Computed values

r²SCAN predicts that LaCu2 (space group I41/amd) has a La 5d PDOS per atom integrated over occupied states of 2.3, an occupied La 5d band center relative to the Fermi level of -2.26 eV, a La 4f PDOS per atom integrated over occupied states of 0.2, an occupied La 4f band center relative to the Fermi level of -1.93 eV, a Cu 3d PDOS per atom integrated over occupied states of 9.7 and an occupied Cu 3d band center relative to the Fermi level of -3.25 eV. r²SCAN predicts that AuAgY₃ (space group Cmcm, No. 63) has an Y 4d PDOS per atom integrated over occupied states of 2.1, an occupied Y 4d band center relative to the Fermi level of -1.70 eV, an Ag 4d PDOS per atom integrated over occupied states of 9.7, an occupied Ag 4d band center relative to the Fermi level of -5.29 eV, an Au 5d PDOS per atom integrated over occupied states of 9.6 and an occupied Au 5d band center relative to the Fermi level of -4.98 eV. r²SCAN gives PdF3 (space group R-3c) a Pd 4d PDOS per atom integrated over occupied states of 7.9, an occupied Pd 4d band center relative to the Fermi level of -3.46 eV, a F 2p PDOS per atom integrated over occupied states of 5.5 and an occupied F 2p band center relative to the Fermi level of -4.55 eV. r²SCAN predicts that Cr₃W (space group P4/mmm, No. 123) has a W 5d PDOS per atom integrated over occupied states of 5.0, an occupied W 5d band center relative to the Fermi level of -2.91 eV, a Cr 3d PDOS per atom integrated over occupied states of 5.1 and an occupied Cr 3d band center relative to the Fermi level of -2.41 eV. r²SCAN gives Ir₂RuV (space group Ama2, No. 40) a V 3d PDOS per atom integrated over occupied states of 3.9, an occupied V 3d band center relative to the Fermi level of -2.13 eV, a Ru 4d PDOS per atom integrated over occupied states of 7.2, an occupied Ru 4d band center relative to the Fermi level of -2.92 eV, an Ir 5d PDOS per atom integrated over occupied states of 7.8 and an occupied Ir 5d band center relative to the Fermi level of -3.69 eV. r²SCAN predicts that minrecordite (CaZnC₂O₆) has a Zn 3d PDOS per atom integrated over occupied states of 10, a band center ε_3d − E_VBM of occupied Zn states of -4.04 eV, a C 2p PDOS per atom integrated over occupied states of 1.4, a band center ε_2p − E_VBM of occupied C states of -6.26 eV, an O 2p PDOS per atom integrated over occupied states of 4.9 and a band center ε_2p − E_VBM of occupied O states of -3.38 eV. r²SCAN predicts that Ga₂Pd₄La₃ (space group C2/m, No. 12) has a La 5d PDOS per atom integrated over occupied states of 2.0, an occupied La 5d band center relative to the Fermi level of -2.27 eV, a La 4f PDOS per atom integrated over occupied states of 0.2, an occupied La 4f band center relative to the Fermi level of -2.09 eV, a Pd 4d PDOS per atom integrated over occupied states of 9.2 and an occupied Pd 4d band center relative to the Fermi level of -3.43 eV. r²SCAN gives CdSiAsP (space group Cc, No. 9) a Cd 4d PDOS per atom integrated over occupied states of 10, a band center ε_4d − E_VBM of occupied Cd states of -8.43 eV, a Si 3p PDOS per atom integrated over occupied states of 2.4, an As 4s PDOS per atom integrated over occupied states of 1.6, a band center ε_4s − E_VBM of occupied As states of -10.75 eV and an As 4p PDOS per atom integrated over occupied states of 4.0. r²SCAN predicts that Ti₃Tl₂O₇ (space group P2₁/m, No. 11) has an O 2p PDOS per atom integrated over occupied states of 4.9 and a band center ε_2p − E_VBM of occupied O states of -2.35 eV. r²SCAN gives Ag₄Pd₃Sc₂ (space group C2/m, No. 12) a Sc 3d PDOS per atom integrated over occupied states of 1.8, an occupied Sc 3d band center relative to the Fermi level of -2.46 eV, a Pd 4d PDOS per atom integrated over occupied states of 9.4, an occupied Pd 4d band center relative to the Fermi level of -2.90 eV, an Ag 4d PDOS per atom integrated over occupied states of 9.8 and an occupied Ag 4d band center relative to the Fermi level of -5.04 eV. r²SCAN gives Nd2O2(CN2) (space group P-3m1) a N 2p PDOS per atom integrated over occupied states of 3.9 and a band center ε_2p − E_VBM of occupied N states of -2.75 eV. r²SCAN+rVV10 predicts that C₁₄H₁₀CuI₂O₅ (space group P1̄, No. 2) has an O 2p PDOS per atom integrated over occupied states of 4.8, a band center ε_2p − E_VBM of occupied O states of -4.30 eV, an I 5p PDOS per atom integrated over occupied states of 4.9 and a band center ε_5p − E_VBM of occupied I states of -1.42 eV. r²SCAN predicts that Sn₆NiEr₂ (space group Cmmm, No. 65) has a Sn 5p PDOS per atom integrated over occupied states of 2.7 and an occupied Sn 5p band center relative to the Fermi level of -3.12 eV. r²SCAN gives RuYGe₂ (space group Immm, No. 71) an Y 4d PDOS per atom integrated over occupied states of 2.0, an occupied Y 4d band center relative to the Fermi level of -2.48 eV, a Ru 4d PDOS per atom integrated over occupied states of 7.5, an occupied Ru 4d band center relative to the Fermi level of -2.20 eV, a Ge 4s PDOS per atom integrated over occupied states of 1.4 and an occupied Ge 4s band center relative to the Fermi level of -8.68 eV. r²SCAN+rVV10 predicts that InY₅Te₄ (space group I4/m, No. 87) has a Te 5s PDOS per atom integrated over occupied states of 1.6, an occupied Te 5s band center relative to the Fermi level of -12.77 eV, a Te 5p PDOS per atom integrated over occupied states of 4.5 and an occupied Te 5p band center relative to the Fermi level of -4.43 eV. r²SCAN predicts that Sn₃GaBa₂ (space group Pmm2, No. 25) has a Ba 5p PDOS per atom integrated over occupied states of 6.0, an occupied Ba 5p band center relative to the Fermi level of -13.98 eV, a Ga 4s PDOS per atom integrated over occupied states of 1.3, an occupied Ga 4s band center relative to the Fermi level of -6.63 eV, a Ga 4p PDOS per atom integrated over occupied states of 2.5 and an occupied Ga 4p band center relative to the Fermi level of -2.75 eV. r²SCAN predicts that RhTi₂Ge₂ (space group C2/m, No. 12) has a Ge 4p PDOS per atom integrated over occupied states of 3.0 and an occupied Ge 4p band center relative to the Fermi level of -3.80 eV. r²SCAN gives Ag₃La₂ (space group I4/mmm, No. 139) a La 5d PDOS per atom integrated over occupied states of 2.3, an occupied La 5d band center relative to the Fermi level of -1.85 eV, a La 4f PDOS per atom integrated over occupied states of 0.1, an occupied La 4f band center relative to the Fermi level of -1.84 eV, an Ag 4d PDOS per atom integrated over occupied states of 9.7 and an occupied Ag 4d band center relative to the Fermi level of -5.04 eV. r²SCAN+rVV10 gives PtScBa (space group P4/nmm, No. 129) a Ba 5p PDOS per atom integrated over occupied states of 6.0, an occupied Ba 5p band center relative to the Fermi level of -14.38 eV, a Sc 3d PDOS per atom integrated over occupied states of 1.8, an occupied Sc 3d band center relative to the Fermi level of -2.61 eV, a Pt 5d PDOS per atom integrated over occupied states of 9.1 and an occupied Pt 5d band center relative to the Fermi level of -3.79 eV. r²SCAN+rVV10 gives C₁₃H₁₉NO₃ (space group P1̄, No. 2) a N 2p PDOS per atom integrated over occupied states of 3.7 and a band center ε_2p − E_VBM of occupied N states of -5.70 eV. r²SCAN gives Ta6WAl (space group Pm-3) a Ta 5d PDOS per atom integrated over occupied states of 4.0, an occupied Ta 5d band center relative to the Fermi level of -1.98 eV, a W 5d PDOS per atom integrated over occupied states of 4.9, an occupied W 5d band center relative to the Fermi level of -2.09 eV, an Al 3p PDOS per atom integrated over occupied states of 2.4 and an occupied Al 3p band center relative to the Fermi level of -2.89 eV. r²SCAN gives metanatrolite (Na2Al2Si3O10) (space group C2) an Al 3p PDOS per atom integrated over occupied states of 0.7, a band center ε_3p − E_VBM of occupied Al states of -3.52 eV, a Si 3p PDOS per atom integrated over occupied states of 0.9, a band center ε_3p − E_VBM of occupied Si states of -4.21 eV, an O 2p PDOS per atom integrated over occupied states of 5.2 and a band center ε_2p − E_VBM of occupied O states of -2.46 eV. r²SCAN predicts that Zn₃Pd₂Ti₃ (space group Immm, No. 71) has a Ti 3d PDOS per atom integrated over occupied states of 3.1, an occupied Ti 3d band center relative to the Fermi level of -1.68 eV, a Pd 4d PDOS per atom integrated over occupied states of 9.3, an occupied Pd 4d band center relative to the Fermi level of -3.79 eV, a Zn 3d PDOS per atom integrated over occupied states of 9.9 and an occupied Zn 3d band center relative to the Fermi level of -7.39 eV. r²SCAN+U predicts that ZnTiMoP₃O₁₂ (space group R3c, No. 161) has a P 3p PDOS per atom integrated over occupied states of 1.0, a band center ε_3p − E_VBM of occupied P states of -6.97 eV, an O 2p PDOS per atom integrated over occupied states of 5.0 and a band center ε_2p − E_VBM of occupied O states of -4.76 eV. r²SCAN gives Ga₂LaCa (space group Fm3̄m, No. 225) a La 5d PDOS per atom integrated over occupied states of 2.4, an occupied La 5d band center relative to the Fermi level of -2.29 eV, a La 4f PDOS per atom integrated over occupied states of 0.2, an occupied La 4f band center relative to the Fermi level of -0.87 eV, a Ga 4s PDOS per atom integrated over occupied states of 1.4 and an occupied Ga 4s band center relative to the Fermi level of -5.95 eV. r²SCAN predicts that LaPdAu (space group Cmcm) has an Au 5d PDOS per atom integrated over occupied states of 9.6 and an occupied Au 5d band center relative to the Fermi level of -4.38 eV. r²SCAN+rVV10 gives Pb2As2Po5 (space group P-3m1) an As 4p PDOS per atom integrated over occupied states of 3.1, an occupied As 4p band center relative to the Fermi level of -3.59 eV, a Po 6p PDOS per atom integrated over occupied states of 4.1 and an occupied Po 6p band center relative to the Fermi level of -2.53 eV. r²SCAN predicts that ZrSc₃C₂S₂ (space group P3m1, No. 156) has a Sc 3d PDOS per atom integrated over occupied states of 1.7, a Zr 4d PDOS per atom integrated over occupied states of 2.8, a C 2p PDOS per atom integrated over occupied states of 3.5, an occupied C 2p band center relative to the Fermi level of -2.52 eV, a S 3p PDOS per atom integrated over occupied states of 4.8 and an occupied S 3p band center relative to the Fermi level of -4.53 eV. r²SCAN predicts that Ir₄Ca₂GeP₃ (space group P4̄m2, No. 115) has an Ir 5d PDOS per atom integrated over occupied states of 8.0, an occupied Ir 5d band center relative to the Fermi level of -3.65 eV, a Ge 4s PDOS per atom integrated over occupied states of 1.4, an occupied Ge 4s band center relative to the Fermi level of -9.75 eV, a Ge 4p PDOS per atom integrated over occupied states of 2.9 and an occupied Ge 4p band center relative to the Fermi level of -4.43 eV. r²SCAN+U gives BaMgTiF7 (space group P21/c) a Ba 5p PDOS per atom integrated over occupied states of 6.0, a band center ε_5p − E_VBM of occupied Ba states of -12.37 eV, a Ti 3d PDOS per atom integrated over occupied states of 1.9, a band center ε_3d − E_VBM of occupied Ti states of -3.61 eV, a F 2p PDOS per atom integrated over occupied states of 5.7 and a band center ε_2p − E_VBM of occupied F states of -5.55 eV. r²SCAN gives monazite-type CaSeO₄ a Se 4p PDOS per atom integrated over occupied states of 1.4, a band center ε_4p − E_VBM of occupied Se states of -5.20 eV, an O 2p PDOS per atom integrated over occupied states of 5.0 and a band center ε_2p − E_VBM of occupied O states of -2.09 eV. r²SCAN+rVV10 predicts that W₃Te₂Se₄ (space group P6̄m2, No. 187) has a Se 4p PDOS per atom integrated over occupied states of 4.3 and a band center ε_4p − E_VBM of occupied Se states of -3.98 eV.